compound & space group & system & functional & remark & result \\
\hline
BaLa2TiN4 & Cmcm & - & HSE06+SOC & - & 900 K conductivity-to-relaxation-time ratio (undoped) 8.5e-05 ×10¹⁸ per Ω m s \\
Al2Si2O7 & C2/c & interstitial O & HSE06 & - & charge-state transition level (+1/+2) referenced to the VBM 0.51 eV; charge-state transition level (+1/+2) under the CBM 6.67 eV \\
Rb4PuO5 & I4/m & - & r2SCAN & - & total magnetic moment per atom 0.2 Bohr magnetons per atom \\
La2Rh3PtIn2 & P3m1 & - & r2SCAN & - & electric field gradient Vzz at Pt 6.34 ×10²¹ V/m²; quadrupole asymmetry parameter for platinum 0.00 \\
WRhPt & I4mm & - & r2SCAN & - & electric field gradient Vzz at W 1.50 ×10²¹ V/m²; electric field gradient Vzz at Pt 5.93 ×10²¹ V/m²; quadrupole asymmetry parameter for platinum 0.00 \\
double perovskite Sr2CaWO6 & P2_1/c & La dopant on a Ca site, at the allowed chemical potentials that minimize its formation energy & r²SCAN with HSE06 band edges & further charges may be stable & charge-state 0 formation energy (EF at the VB maximum) 0.91 eV \\
VCrMn2 & P4/mmm & - & r²SCAN+SOC & - & magneto-crystalline anisotropy energy density K_MCA 0.020 MJ/m³; E_MAE 0.0017 meV per magnetic atom \\
γ-tritin tetranitride & - & Si dopant on a N site & r²SCAN with HSE06 band edges & further charges may be stable & charge-state transition level (0/+1) referenced to the VBM 1.63 eV \\
K2LaNb6Cl18 & R-3 & - & r²SCAN shifted to the HSE06 gap & - & α_dir(589 nm) 5.9 per μm \\
CaSn4Te5 & Immm & electrons & HSE06+SOC & - & peak thermoelectric power factor per relaxation time at 300 K 16 ×10¹⁰ W/(m K² s); peak thermoelectric power factor per relaxation time at 600 K 55 ×10¹⁰ W/(m K² s); peak thermoelectric power factor per relaxation time at 900 K 110 ×10¹⁰ W/(m K² s) \\
Ba4SrIn2 & R-3m & - & r2SCAN & - & TCW 31 K \\
ordered Ta1.5Nb0.5Os & Cmmm & Os-189 Mossbauer data & r2SCAN & - & nuclear quadrupole coupling constant of osmium 11.75 mm/s; electric field gradient Vzz at Os 16.5 ×10²¹ V/m²; quadrupole asymmetry parameter for osmium 0.06 \\
MnPt4Zn3 & I4/mmm & - & r2SCAN & - & electric field gradient Vzz at Pt 18.0 ×10²¹ V/m²; quadrupole asymmetry parameter for platinum 0.28 \\
RbGaCr2O8 & C2/m & evaluated at temperature T = 300 K & r2SCAN & - & median lifetime of phonons carrying heat along the worst-conducting direction 4.8 ps \\
AuPaBr6 & P-1 & - & r²SCAN+rVV10 & - & electric field gradient Vzz at Au -32.4 ×10²¹ V/m²; quadrupole asymmetry parameter for gold 0.34; Au NQCC (absolute value) 429 MHz; highest nuclear quadrupole resonance frequency of gold 218 MHz \\
BaZn2(PO4)2 & P2_1/c & evaluated at temperature T = 300 K & r2SCAN & - & lattice thermal conductivity along the a axis 1.5 W/m·K; b-axis lattice thermal conductivity 1.4 W/m·K; κL along c 1.5 W/m·K \\
La2IrSi & Amm2 & - & r2SCAN & - & electric field gradient Vzz at Ir -30.0 ×10²¹ V/m²; quadrupole asymmetry parameter for iridium 0.22; Ir NQCC (absolute value) 592 MHz; highest nuclear quadrupole resonance frequency of iridium 298 MHz; quadrupole asymmetry parameter for silicon 0.09 \\
Pb (111) coating on YOF (0001) (rhombohedral oxyfluoride type) & - & - & r²SCAN+rVV10 & - & interfacial spacing d 3.00 Å \\
V3NiAu & I4mm & - & r²SCAN+SOC & - & magneto-crystalline anisotropy energy density K_MCA 0.80 MJ/m³; E_MAE 0.17 meV per magnetic atom \\
AuAsP2O8 & C2/m & - & r2SCAN & - & electric field gradient Vzz at Au -27.6 ×10²¹ V/m²; quadrupole asymmetry parameter for gold 0.10; Au NQCC (absolute value) 364 MHz; highest nuclear quadrupole resonance frequency of gold 183 MHz \\
Hf4VZn3 & P4/mmm & - & r²SCAN+SOC & - & mL(V) with spins along the a direction -0.107 μB \\
SrNiN & P4/mmm & - & r2SCAN & metallic, and in good metals electrons carry most of the heat & K/G 1.89; longitudinal sound velocity 5.55 km/s; vt 3.09 km/s; average speed of sound 3.44 km/s; characteristic Debye temperature Θ 398 K; theoretical minimum κL 0.98 W/m·K \\
Mo2TeSe2S & P3m1 & conduction-band electrons & r²SCAN+SOC & The undoped crystal's own electrons and holes change the coefficient by 10 μV/K or more up to 10²⁰ per cm³ at 300 K, up to 10²⁰ at 600 K and up to 10²⁰ at 900 K, and the second set's often at heavier doping and lower temperature too. Those values, of which some even have their sign reversed, hang on the overlap, and on giving electrons and holes the same relaxation time. r2SCAN can close a real gap. HSE06 gives these bands no gap & 600 K Seebeck coefficient when doped to 1e+19 carriers per cubic centimeter 7 uV/K; 600 K Seebeck coefficient when doped to 1e+21 carriers per cubic centimeter -19 uV/K \\
Sr8NiCu2 & C2/m & - & r²SCAN+rVV10 & - & electric field gradient Vzz at Ni -1.05 ×10²¹ V/m²; quadrupole asymmetry parameter for nickel 0.05; Ni NQCC (absolute value) 4.11 MHz; highest nuclear quadrupole resonance frequency of nickel 2.06 MHz; electric field gradient Vzz at Cu 2.29 ×10²¹ V/m²; quadrupole asymmetry parameter for copper 0.95 \\
SrAg2AsS4 & I222 & - & r2SCAN & - & unscreened plasma frequency 0.36 eV; square root of the mean-square Fermi velocity 1.75 ×10⁵ m/s; ρλ 772 ×10⁻¹⁶ Ω m²; smallest intraband plasma frequency 0.25 eV; maximum plasma energy ħω_p 0.43 eV; best-axis ρλ 533 ×10⁻¹⁶ Ω m² \\
Ir5In2B4 & Cm & - & r2SCAN & - & universal anisotropy index A^U 1.4 \\
IrPd2Pt9 & P4/mmm & Ir-193 Mossbauer data & r2SCAN & - & quadrupole splitting (QS) at the Ir site 0.35 mm/s; electric field gradient Vzz at Ir 2.25 ×10²¹ V/m²; quadrupole asymmetry parameter for iridium 0.00 \\
I4mm Pb2ZrTiO6(100) [perovskite (110)] on Cmcm InBr(110) & - & - & r²SCAN+rVV10 with HSE06 band edges & this method missed its lab check & conduction band offset ΔEc (positive if lower in the substrate) -0.57 eV \\
K2PbHfTe4 & P2/m & - & r²SCAN shifted to the HSE06 gap+SOC & - & α_dir(589 nm) 25 per μm \\
V2OF5 & P1 & - & GW (G0W0@r²SCAN) & - & calculated min. direct gap 1.80 eV; calculated Eg^SOC 1.73 eV; QP weight at the VBM 0.57; quasiparticle weight at the conduction band minimum 0.52 \\
K6Co3Cl14 & P1 & - & HSE06 & - & calculated bandgap energy 1.3 eV \\
CaAgSb & Pnma & - & GW (G0W0@HSE06) & - & calculated bandgap energy 0.7 eV \\